Simulation summary

Within LAK on r2SCAN geometries, the P-4m2 phase of GaAlAs$_{2}$ with oxygen substituted for 1.56% of its arsenic atoms (3.4×10²⁰ dopants per cm³) (ordered alloy, periodic array of neutral dopants, at the undoped r2SCAN lattice, site symmetry mm2, no spin-orbit coupling) (remark: not checked against measurements; another form is close in energy, and other methods may prefer it) is found to have an O character at the bottom of the conduction band of 0.2 % and a CB edge exchange splitting (minority spin minus majority spin) of -0.025 eV.